Calculations on Na (sodium) (#229) (under biaxial strain of -0.75% in the (111) plane) with r2SCAN meta-GGA yield a lattice constant a of 4.213 Å, a mean distance to the nearest neighbour of 3.637 Å and a shortest distance from Na to its first shell of neighbours of 3.637 Å. In experiments on unstrained Na (bcc, Im-3m), a = 4.23 Å (near the 23 K bcc-hcp transformation).

Calculations on Ag2GaBSSe3 (P1) (-1% biaxial strain in the (001) plane) with r2SCAN meta-GGA yield a lattice constant a of 5.672 Å, a lattice constant b of 5.848 Å, a lattice constant c of 6.471 Å, a density of 5.614 g/cm³, a mean distance to the nearest neighbour of 2.182 Å and a shortest distance from Ag to its first shell of neighbours of 2.474 Å.

Calculations on MgGa4O7 (magnesium gallium oxide) (#15) (6 GPa) with r2SCAN meta-GGA yield a lattice constant a of 12.32 Å, a lattice constant b of 8.746 Å, a lattice constant c of 5.409 Å, a density of 4.896 g/cm³, a mean distance to the nearest neighbour of 1.826 Å and a shortest distance from Ga to its first shell of neighbours of 1.788 Å.

With r2SCAN+D3(BJ), we obtain for BiSb3Se6 (#6) a lattice constant a of 7.060 Å, a lattice constant b of 4.050 Å, a lattice constant c of 9.980 Å, a density of 6.274 g/cm³, a mean distance to the nearest neighbour of 2.778 Å and a β of the conventional cell of 103.6 °.